When tetragonal Al2As2InP (I-4m2, tetragonal) (P = 2 GPa) is calculated with PBEsol, the harmonic average of the effective mass of holes over crystal directions is 0.214 m_e.
When rhombohedral BiLi2NbO6 (R3, rhombohedral) is calculated with GLLB-SC, the harmonic average of the effective mass of holes over crystal directions is 2.170 m_e.
We ran PBEsol on monoclinic ordered Sc0.25In0.75N (Cm, monoclinic) ((001) in-plane biaxial strain of +2.4%, no out-of-plane cell relaxation) (remark: doubtful) and found that its harmonic average of the effective mass of holes over crystal directions is 0.306 m_e and its strain energy is 15.46 meV per atom.
When gamma-HMnO2 (shear strain of +2.25% between the [100] and [010] directions) is calculated with PBEsol, the harmonic average of the effective mass of holes over crystal directions is 1.710 m_e, the largest on-site spin moment is 3.467 Bohr magnetons, the strain energy is 0.878 meV per atom and the shear stress is 1.526 GPa.
When CsLiCdF4 (P4/mmm) is calculated with r2SCAN, the harmonic average of the effective mass of holes over crystal directions is 1.518 m_e.
We ran PBEsol on trigonal Ga5InN6 (P3m1, trigonal) (+3% equibiaxial strain in (0001)) and found that its harmonic average of the effective mass of holes over crystal directions is 0.504 m_e, its strain energy is 23.56 meV per atom and its average of the two in-plane principal stresses (tension taken as positive) is 10.04 GPa.
When tetragonal Al2GaInN4 (P-42m, tetragonal) (shear strain of +2.25% between the [110] and [001] directions) is calculated with PBEsol, the harmonic average of the effective mass of holes over crystal directions is 0.483 m_e, the strain energy is 2.452 meV per atom and the shear stress is 2.971 GPa.
We ran LDA on tetragonal I2InTl (P4/mmm, tetragonal) (remark: doubtful) and found that its harmonic average of the effective mass of holes over crystal directions is 0.232 m_e.
When a 2D sheet of Br4NaSb is calculated with AM05 (remark: doubtful), the harmonic average of the effective mass of holes over crystal directions is 2.259 m_e.
When orthorhombic ordered Sn0.5Ge0.5O2 (Pmn21, orthorhombic) (+1% uniaxial deformation along [100]) is calculated with PBEsol, the harmonic average of the effective mass of holes over crystal directions is 1.444 m_e, the strain energy is 0.973 meV per atom and the uniaxial normal stress (compression negative) is 3.042 GPa.
We ran SCAN on hexagonal GaKO2 (P63/mmc, hexagonal) and found that its harmonic average of the effective mass of holes over crystal directions is 1.806 m_e.
When monoclinic In2N5Sc2Y (Cm, monoclinic) (+1% equibiaxial strain in (001)) is calculated with r²SCAN+rVV10, the harmonic average of the effective mass of holes over crystal directions is 0.727 m_e.
We ran PBE on 4H-CSi (+2.4% uniaxial deformation along [1-100]) and found that its harmonic average of the effective mass of holes over crystal directions is 0.702 m_e, its strain energy is 8.441 meV per atom and its uniaxial normal stress (compression negative) is 10.73 GPa. As measured, unstrained CSi (4H, P63mc) has a hole mass of 1 m_e (density-of-states).
When tetragonal AgReS4 (I41/amd, tetragonal) is calculated with SCAN, the harmonic average of the effective mass of holes over crystal directions is 1.810 m_e.
We ran PBEsol on hexagonal C2InNb (P63mc, hexagonal) and found that its harmonic average of the effective mass of holes over crystal directions is 0.650 m_e.
When monoclinic ordered Hf0.5Zr0.5I4 (P2, monoclinic) is calculated with optB88-vdW, the harmonic average of the effective mass of holes over crystal directions is 0.629 m_e.